{"formula": "rutile-structured SnO₂(110) after surface fluorination to 9.3 F/nm²", "case": "reaction Sn(OCH3)3* + F* → Sn vacancy + SnF(OCH3)3(g) at a top Sn atom (originally bonded to 5 O and 1 F), simulation cell with a 1.29 nm² cross-section parallel to the surface", "xc": "HSE06-D3(BJ)//r²SCAN+rVV10", "remark": "not checked against measurements; a state may be metastable; sensitive to the slab's thickness; the last uptake includes an O atom's return to its site", "desorption energy of the etch product [eV]": 3.31}
{"formula": "GaF₃(011̄2) slab at its fivefold-coordinated site", "case": "reaction Ga(OiPr)3* → Ga vacancy + Ga(OiPr)3(g) at a top Ga atom (originally bonded to 5 F), simulation cell with a 2.01 nm² cross-section parallel to the surface", "xc": "rev-vdW-DF2//r²SCAN+rVV10", "remark": "not checked against measurements; a state is an ion pair, not a neutral adsorbed molecule; a state may be metastable", "desorption energy of the etch product [eV]": 3.98}
{"formula": "ScF3(100) at its fivefold site", "case": "reaction Sc(OiPr)2* + F* → Sc vacancy + ScF(OiPr)2(g) at a top Sc atom (originally bonded to 5 F), 1.62 nm² cell", "xc": "rev-vdW-DF2//r²SCAN+rVV10", "remark": "not checked against measurements; a state may be metastable; includes a rearrangement of the surface; the vacancy's form may be peculiar to r2SCAN+rVV10", "desorption energy of the etch product [eV]": 5.18}
{"formula": "β-ZrF₄(100) with one added ZrF₄ unit", "case": "reaction Zr(NH2)3* + F* → ZrF(NH2)3(g) at the added Zr atom (originally bonded to 6 F), simulation cell with a 1.54 nm² cross-section parallel to the surface", "xc": "ωB97M-V//r²SCAN+rVV10", "remark": "not checked against measurements; a state may be metastable", "desorption energy of the etch product [eV]": 3.49}